r2SCAN gives an O atom (bonded to 2 In and 1 Zn; 3.28 Å from the defect) at an O vacancy holding one H (charge -1; as H on metal; the missing O was bonded to 1 In, 1 Ga and 2 Zn; nearest metals Ga at 1.7 Å, Zn at 1.9 Å, In at 2.4 Å, Zn at 2.5 Å and Ga at 3.5 Å) in InGaZnO4 quenched into the amorphous state at 3 K ps⁻¹ (remark: not checked against measurements; a learned potential made the glass; it may ionize in a larger cell; metals trap two of the electrons, and in HSE06 such forms are almost never as stable as charge +1; without the cell's charged background, about 0.2 eV higher per unit of positive charge; with the core hole its sign may differ) an initial-state O 1s binding energy relative to the average for oxygen in the defect-free film of -0.48 eV and an initial-state chemical shift of the O 1s XPS binding energy from the same atom's defect-free value of -0.04 eV.